First-principles data

crystal & space group & case & functional & remark & result \\
\hline
orthorhombic Sr6TiMnSn2O14 & Amm2 & - & HSE & doubtful: it includes the strain energy of another functional's geometry & ΔE_mix vs. I4mm Sr3MnSnO7 and I4mm Sr3TiSnO7 -6.943 meV/atom \\
tetragonal La5Ag4Al & P4/mmm & - & r²SCAN & - & lattice parameter a 3.793 Å; unit cell dimension c 19.28 Å \\
Zr2NbSi2 & P4/mbm & (100) surface, 10.3 Å film & HSEsol & - & DOS near E_F (about ±0.2 eV) 0.578 states/eV per atom \\
hexagonal Ti3InN2 & P63/mmc & neutral interstitial hydrogen atom (H_{i}), 48-atom supercell & r²SCAN & - & DOS near E_F (about ±0.4 eV) 0.487 states/eV per atom \\
hexagonal TeAsCl & P63mc & sheet, 2L & LDA & doubtful & electron affinity 6.84 eV \\
triclinic FePdNi3 & P-1 & - & r²SCAN & - & mean atomic volume 11.8 Å^3/atom \\
HfVO4 & - & (001) film, ~10 Å thick ({110} of the parent tetragonal lattice), outermost O replaced by S & HISS & - & computed electronic band gap 0.00 eV \\
monoclinic SrY2F8 (001) & C2 & 15.4 Å slab & GGA-PBEsol & - & surface energy per unit area 0.50 J m⁻² \\
trigonal HgZn3S3Te & P3m1 & - & PET-OMat-S (machine-learned potential) & - & bulk modulus B 54 GPa \\
trigonal MgCuAs (11-20) & P3m1 & 8.2 Å slab & LDA & doubtful: it includes the strain energy of another functional's geometry & surface energy per unit area 0.68 J m⁻² \\
tetragonal HfRhNiZn (100) & I-4m2 & 8.1 Å slab & AM05 & doubtful: it includes the strain energy of another functional's geometry & surface energy per unit area 2.38 J m⁻² \\
hexagonal RhZn2Ga (0001) & P63/mmc & 11.9 Å slab & r²SCAN & - & average nearest-neighbor distance 2.495 Å; film thickness measured between the outermost atomic centers 10.29 Å; shortest interatomic distance 2.416 Å \\
trigonal CsRbPtC2 & P3m1 & - & HSE & - & mean atomic volume 28.2 Å^3/atom \\
RhAlCl6 & - & Ni substituting for Rh in a sheet, 1 in 4 & GGA-PBEsol & - & computed HOMO-LUMO gap 0.000 eV \\
KHS & R3m & (11-20) surface, 9.8 Å film & mBEEF & - & computed min. direct gap 3.706 eV \\
trigonal Ba3RuCu2O9 & P-3m1 & neutral oxygen vacancy (V_{O}) (next to 2 Cu), 30-atom supercell & GGA-PBEsol & - & DOS near E_F (about ±0.4 eV) 0.495 states/eV per atom; spin polarization ratio near the Fermi energy 33.27 %; cell spin magnetic moment 3.072 Bohr magnetons; largest atomic spin magnetic moment 0.777 Bohr magnetons \\